{"compound": "m-HfO₂", "system": "zirconium–oxygen complex (Zr_{Hf}–Oᵢ), charge +1, spin 1/2, about C1 symmetry, nucleus: Hf with 8 O at 2.06 to 2.58 Å, 2.58 Å from the atom with the most spin", "method": "PBEsol on HSE06 geometries", "remark": "this charge is never the stable one; the isotropic part lacks core polarization", "¹⁷⁷Hf isotropic hyperfine parameter a_iso [MHz]": -3.84, "axial part (A∥ − A_iso)/2 of the ¹⁷⁷Hf hyperfine tensor [MHz]": -0.13}